Computed values

compound	case	method	remark	result
C54 TiSi2(001)/TiN(111) (Ti-terminated) coincidence interface with Sb at a substitutional Si site	one solute atom in 1.38 nm², cells matched 7:19 at the surfaces, in-plane twist 4.2°, TiN strains -3.1% and -3.6%, abc setting ordered shortest to longest	DFT-PBEsol	the same calculation in r2SCAN missed its lab check; an idealized interface, with no sites tried inside the TiN; the host has moments that may be an artifact; the interface was relaxed in a higher electronic state; the conductor would break within itself first	Rice-Wang change in the work of separation per solute atom (negative if embrittling) (solute on the TiN fracture surface) -1.56 eV
Mo replacing Si at the Σ5 (310) symmetric tilt boundary about [001] in fluorite-structured NiSi2	one segregated atom for every 0.92 nm² of boundary	DFT-PBEsol	not checked against measurements; may depend strongly on the coverage; the fracture surfaces are metastable; the cut leaves faces that lie above the crystal's plain ones	Rice-Wang change in the work of separation per solute atom (negative if embrittling) (solute at its most stable site on either fracture surface) 0.24 eV
Pd-doped Σ13 (431)[-111] symmetric tilt grain boundary in bcc Mo	one segregated atom for every 1.01 nm² of boundary	DFT-PBEsol	only its sign in r2SCAN was checked against measurements	Rice-Wang change in the work of separation per solute atom (negative if embrittling) (solute at its most stable site on either fracture surface) -0.76 eV
As solute at the Cu(111)∥bcc-Ta(110) CSL interface	one solute per 0.78 nm² of interface, lattice-matched at 14:10 surface cells with a 10.2° twist, mismatch strain of 3.1% and -2.7% taken up by Ta	DFT-PBEsol	the same calculation in r2SCAN missed its lab check; an idealized interface, with no sites tried inside the Ta; the conductor would break within itself first	Rice-Wang change in the work of separation per solute atom (negative if embrittling) (solute on the Cu fracture surface) -0.60 eV
Si-terminated CoSi2(111)/β-Si3N4(0001) coincidence interface with Sn on the Co site	Γ = 1/0.49 atoms/nm², 4:1 interface supercell, twisted by 0°, Si3N4 lattice strained -1.2% and -1.2%	DFT (r2SCAN)	this method missed its lab check; an idealized interface, with no sites tried inside the Si3N4; depends on the coverage, as the cell is narrow; the fracture surfaces are metastable	Rice-Wang change in the work of separation per solute atom (negative if embrittling) (solute on the CoSi2 fracture surface) -1.35 eV; change in the work of separation per area (solute on the CoSi2 fracture surface) -0.44 J/m²
Cu substituting for Si at the coincidence interface of tetragonal MoSi2(110) with Ti(0001)	one solute per 0.71 nm² of interface, lattice-matched at 4:9 surface cells with a 0.1° twist, mismatch strain of 2.8% and 2.5% taken up by Ti	DFT-PBEsol	the same calculation in r2SCAN missed its lab check; an idealized interface, with no sites tried inside the Ti; a lower structure may exist; a lower, rearranged form isn't counted; the conductor would break within itself first	Rice-Wang change in the work of separation per solute atom (negative if embrittling) (solute on the Ti fracture surface) 0.26 eV
In at the Mo(110)/TiN(001) coincidence interface	Γ = 1/0.84 atoms/nm², 12:10 interface supercell, twisted by 26.2°, TiN lattice strained -1.9% and -4.1%	DFT (r2SCAN)	this method missed its lab check; an idealized interface, with no sites tried inside the TiN; the fracture surfaces are metastable	Rice-Wang change in the work of separation per solute atom (negative if embrittling) (solute on the Mo fracture surface) -2.05 eV; change in the work of separation per area (solute on the Mo fracture surface) -0.39 J/m²
Ag at the coincidence interface of Ru(0001) with Ti(0001)	one solute atom per 1.01 nm², matched at 16:13 surface cells, rotated by 13.9°, Ti strained by 2.2% and 2.2%	RPBE	the same calculation in r2SCAN missed its lab check; an idealized interface, with no sites tried inside the Ti; a lower structure may exist; the conductor would break within itself first	Rice-Wang change in the work of separation per solute atom (negative if embrittling) (solute on the Ru fracture surface) -1.36 eV
V at the Σ5 symmetric tilt grain boundary on the (310) plane with [001] tilt axis in fcc Cu	one segregated atom for every 0.81 nm² of boundary	DFT (r2SCAN)	only its sign was checked against measurements	Rice-Wang change in the work of separation per solute atom (negative if embrittling) (solute at its most stable site on either fracture surface) 0.51 eV; change in the work of separation per area (solute at its most stable site on either fracture surface) 0.10 J/m²
interfacial Sb in the Cu(111)/N-TiN(111) coincidence interface (N-terminated TiN)	Γ = 1/0.66 atoms/nm², 4:3 interface supercell, twisted by 30°, TiN lattice strained -2.4% and -2.4%	DFT (r2SCAN)	this method missed its lab check; an idealized interface, with no sites tried inside the TiN	Rice-Wang change in the work of separation per solute atom (negative if embrittling) (solute on the TiN fracture surface) -2.29 eV; change in the work of separation per area (solute on the TiN fracture surface) -0.55 J/m²
interstitial O at the coincidence interface of C54 TiSi2(001) with two sheets of graphene	one solute atom per 0.59 nm², matched at 1:4 surface cells, rotated by 0.1°, graphene strained by -2.8% and -3.4%, with a the shortest axis and c the longest	rev-vdW-DF2	the same calculation in r2SCAN missed its lab check; an idealized interface, with no sites tried inside the graphene; on the faces it's nearly two separate defects; the fracture surfaces are metastable	Rice-Wang change in the work of separation per solute atom (negative if embrittling) (solute on the TiSi2 fracture surface) -0.68 eV
F solute at the Cu(111)∥BLG coincidence-lattice interface	solute density one per 0.66 nm², 12:13 coincidence cell, 16.1° rotation, graphene strained by -1.5% and -1.5%	rev-vdW-DF2	the same calculation in r2SCAN missed its lab check; an idealized interface, with no sites tried inside the graphene	Rice-Wang change in the work of separation per solute atom (negative if embrittling) (solute on the graphene fracture surface) 1.86 eV